formula  case  method  remark  result
bare Ru(0001)  etch step HF(g) → F (on 3 Ru) + H (on 3 Ru) (HF breaking its H-F bond), 1.01 nm² cell  transition-state theory on rev-vdW-DF2//r2SCAN+rVV10  not checked against measurements  lg(r/s⁻¹) per free surface site at 25 °C, starting from the gas at a pressure of 1 Torr 2.8; lg(r/s⁻¹) per free surface site at 250 °C, starting from the gas at a pressure of 1 Torr 3.0; lg(r/s⁻¹) per free surface site at 600 °C, starting from the gas at a pressure of 1 Torr 3.3; log10 of the rate constant (s⁻¹) from the adsorbed state at 25 °C 8.7; log10 of the rate constant (s⁻¹) from the adsorbed state at 250 °C 10.1
bare (10-10) face of hexagonal wurtzite ZnO  reaction Zn* + 2 HCl(g) + 2 CH3CN(g) → Zn vacancy holding 2 H + ZnCl2(CH3CN)2(g) at a top Zn atom (originally bonded to 3 O), cell area 1.34 nm²  ωB97M-V//r2SCAN+rVV10  not checked against measurements  overall energy of reaction per atom etched -2.34 eV
(-111)-oriented monoclinic HfO2 after surface hydroxylation (2.3 × 10¹⁴ terminal and 2.3 × 10¹⁴ bridging OH groups/cm²)  C atom (bonded to O and W, and to O of the surface) of intact adsorbed W(CO)6, surface coverage 0.76 nm⁻²  r2SCAN+rVV10  a bond of the surface opens  carbon–oxygen bond length 1.28 Å; carbon–tungsten bond length 2.21 Å; C–O bond length to the surface 1.32 Å; perpendicular height above the outermost heavy atom of the adsorbate-free substrate 0.5 Å
gas-phase ligand exchange MoH2Cp2 + AlI3 → MoHCp2I + AlHI2  -  transition-state theory with Eckart tunneling on PW6B95-D3(BJ)//ωB97X-D3(BJ)  not checked against measurements; the pair may be trapped as a complex  log₁₀ of the rate coefficient in cm³ molecule⁻¹ s⁻¹ at 100 °C in the high-pressure limit -16.8; log₁₀ of the rate coefficient in cm³ molecule⁻¹ s⁻¹ at 200 °C in the high-pressure limit -16.6; log₁₀ of the rate coefficient in cm³ molecule⁻¹ s⁻¹ at 300 °C in the high-pressure limit -16.6; log₁₀ of the rate coefficient in cm³ molecule⁻¹ s⁻¹ at 400 °C in the high-pressure limit -16.5
amorphous In-Ga oxide (In:Ga = 2:1)  O atom (bonded to 2 In and 1 Ga; 3.45 Å from the defect) at interstitial H (charge -1; as a hydroxyl; nearest metals Ga at 2.3 Å, In at 2.6 Å, Ga at 2.7 Å, In at 3.0 Å and Ga at 3.5 Å)  HSE06 on r2SCAN geometries  such values missed their lab check; a learned potential made the glass; it may ionize in a larger cell; metals trap two of the electrons, and in HSE06 such forms are almost never as stable as charge +1; includes a lasting rearrangement of the glass  ¹⁷O NMR quadrupolar coupling parameter C_Q -4.35 MHz
amorphous InGaZnO4 of low density (5.53 g/cm³)  In atom (neighbours O at 2.07, 2.07, 2.15, 2.16 and 2.29 Å; nearest metal Ga at 2.91 Å; 2.43 Å from the defect) at an O vacancy (charge +1; the missing O was bonded to 3 In; nearest metals In at 2.1 Å, In at 2.3 Å, In at 2.4 Å, Ga at 3.6 Å and Zn at 3.7 Å)  HSE06 on r2SCAN geometries  not checked against measurements; a learned potential made the glass; this method's Ga and In couplings were 30 to 70% too small in two measured radicals; the isotropic part lacks core polarization; this form is never the stable one in HSE06  ¹¹⁵In hyperfine tensor average (A_xx + A_yy + A_zz)/3 119 MHz; ¹¹⁵In hyperfine coupling tensor principal component (smallest in magnitude) 114 MHz; principal ¹¹⁵In hyperfine coupling constant of intermediate magnitude 115 MHz; principal value of A(¹¹⁵In) with the largest magnitude 128 MHz
gas-phase dissociation SiEtCl2 → SiCl2 + C2H5  -  r2SCAN-D4//ωB97X-D3(BJ)  not checked against measurements  bond dissociation energy D_0 1.96 eV
Zr(NMe2)4 adsorbed on Si(111), with one H on each top Si atom  molecular adsorption, coverage 0.87 nm⁻²  ωB97M-V//r2SCAN+rVV10  not checked against measurements  adsorption energy E_ads (negative = exothermic) -0.73 eV
amorphous Al2O3 surface bearing 7.2 OH groups per nm²  reaction O-H* + MoCl5 → O-MoCl4* + HCl at a full inhibitor layer of trichloro(propyl)silane (bound by Si(nPr)Cl3 + H* → SiC3H7Cl2* + HCl; 2.7 per nm²), supercell area of 1.11 nm²  r2SCAN+rVV10  one patch of a glass that a learned potential made; the slab has a lower form  Bader charge of the reacting O atom at the transition state -1.09 e; Bader charge of the reacting H atom at the transition state 0.49 e; Bader charge of the reacting Mo atom at the transition state 2.21 e; Bader charge of the reacting Cl atom at the transition state -0.48 e
unsupported (011) nanosheet comprising 12 cationic layers of m-Hf0.5Zr0.5O2 (P21/c)  bare, with alternating planes of hafnium and zirconium  r2SCAN on r2SCAN+rVV10 geometries  not checked against measurements  specific surface energy (mean of both faces) 1.67 J/m^2; energy above the bulk monoclinic (P21/c) polymorph 325.5 meV per cation; absolute vacuum-level difference between the two surfaces 0.02 eV
tetragonal (P42/nmc) Hf0.5Zr0.5O2 with La on 6.25% of the cation sites and compensating vacancies on 1.56% of the O sites  clamped to the polar phase's (111) plane at 0% biaxial strain, in its own lowest orientation, one quasi-random Hf15Zr15La2O63 cell  r2SCAN+rVV10  this method missed its lab check; the tetragonal cell is distorted, and is tetragonal only on average  film energy relative to the polar orthorhombic phase (Pca2_1) film 17.4 meV per formula unit
gaseous Mo(NtBu)(OH)  name: (tert-butylimido)(hydroxo)molybdenum  ωB97M-V without VV10//ωB97X-D3(BJ)  -  electric dipole moment 0.99 D